First-principles data

crystal	symmetry	method	result
Sn$_6$NiCo	#12	DFT (r2SCAN)	ρλ product along the least favorable axis 24.1 ×10⁻¹⁶ Ω m²
Al$_8$Pd$_3$Y$_3$	#12	DFT (r2SCAN)	ρλ product along the least favorable axis 35.1 ×10⁻¹⁶ Ω m²
Zr$_2$BaAs$_2$O	#123	DFT (r2SCAN)	ρλ product along the least favorable axis 40.9 ×10⁻¹⁶ Ω m²
WYb$_2$O$_6$	#13	DFT (r2SCAN)	elastic constant C$_{46}$ -2.1 GPa